[DD-RSH-CAM] tetragonal zirconium dioxide, interstitial hydrogen atom: d_min(H–O), q = +1 = 0.99 Å, d_min(H–Zr), q = -1 = 2.06 Å
[RPBE//rev-vdW-DF2] adlayer of TaCp on Si-terminated TaSi2(10-12), periodic surface cell of 1.53 square nanometres (remark: not checked against measurements): integral formation energy per adsorbate at 0.7 nm⁻², Ta(s)/CH4(g)/H2(g) references = 4.71 eV, integral formation energy per adsorbate at 1.3 nm⁻², Ta(s)/CH4(g)/H2(g) references = 4.84 eV